First-principles data

F atom elimination from gaseous CF<sub>3</sub>CH=CHF upon electron capture to leave the CF<sub>3</sub>CHCH⁻ anion, parent molecule: (E)-1,3,3,3-tetrafluoropropene by CCSD(T)//ωB97X-D3(BJ) (remark: not checked against measurements) => thermochemical threshold energy at 0 K 3.69 eV
gas-phase dissociative electron attachment e⁻ + CH2C≡CH → CHCCH + H⁻, parent molecule: propargyl radical by r2SCAN-D4//ωB97X-D3(BJ) (remark: not checked against measurements) => thermochemical threshold energy at 0 K 3.21 eV